Computed values

| crystal | space group | functional | diffusion Monte Carlo cohesive energy [eV atom⁻¹] |
|---|---|---|---|
| ICl3 | P-1 | diffusion Monte Carlo on cohesion (with LDA's fixed nodes) | 1.50 |